Calculated properties

Task: estimate the r2SCAN meta-GGA result for BeCd3S4 in I-42m, #121.
Answer: softest optical mode frequency at q = 0 (negative if unstable) 62.93 1/cm, Tr(κ_L)/3 at 300 K 6.807 W/m·K, lattice thermal conductivity κ_⊥ (normal to c) at 300 K 7.098 W/m·K and isotropic average of the lattice thermal conductivity tensor at 300 K in the absence of isotopic disorder 7.058 W/m·K